According to PBEsol, hexagonal Mn2Fe5Co(11-20) (P-6m2, hexagonal) (6.1 Å film) (remark: doubtful) has a mean nearest-neighbor separation of 2.339 angstrom, a film thickness measured between the outermost atomic centers of 4.936 angstrom and a minimum atomic pair distance r_min of 2.290 angstrom. At the r2SCAN level, tetragonal TaPd2Cu(110) (P4/mmm, tetragonal) (4.0 Å film) shows a mean nearest-neighbor separation of 2.590 angstrom, a film thickness measured between the outermost atomic centers of 1.987 angstrom and a minimum atomic pair distance r_min of 2.566 angstrom. According to PBEsol, orthorhombic Cs2Rh2NiS4(110) (Fmmm, orthorhombic) (10.1 Å film) has a mean nearest-neighbor separation of 2.459 angstrom, a film thickness measured between the outermost atomic centers of 8.251 angstrom and a minimum atomic pair distance r_min of 2.166 angstrom. According to r2SCAN, tetragonal HfTaGe(001) (I4/mmm, tetragonal) (14.6 Å film) has a mean nearest-neighbor separation of 2.746 angstrom, a film thickness measured between the outermost atomic centers of 11.98 angstrom and a minimum atomic pair distance r_min of 2.726 angstrom. At the HSE06+D3 level, a 2D form of monoclinic MgSn3O4 (C2/m, monoclinic) (2 layers) shows a mean nearest-neighbor separation of 2.086 angstrom, an out-of-plane distance between the outermost atoms of 7.300 angstrom and an average layer-to-layer distance of 4.817 angstrom. According to r2SCAN, the (110) surface of Sc5Sb4S (I4/mmm) (8.6 Å film) has a mean nearest-neighbor separation of 2.760 angstrom, a film thickness measured between the outermost atomic centers of 6.206 angstrom and a minimum atomic pair distance r_min of 2.510 angstrom. At the PBEsol level, a (001) film of Au6Ag5In (about 12 Å thick ({110} on the underlying tetragonal axes), with Cu for the outermost Au) shows a mean nearest-neighbor separation of 2.743 angstrom, an out-of-plane distance between the outermost atoms of 10.09 angstrom and a first-neighbor distance from a substitutional site to the film's host atoms of 2.631 angstrom. At the PBEsol level, the (100) surface of Ag3In (I4/mmm) (4.2 Å film) shows a mean nearest-neighbor separation of 2.858 angstrom, a film thickness measured between the outermost atomic centers of 2.367 angstrom and a minimum atomic pair distance r_min of 2.843 angstrom.